First-principles data

r2SCAN+rVV10 predicts that monoclinic SnInF7 (space group P21, No. 4) has a shear modulus of 38 GPa and a Young's modulus of 92 GPa.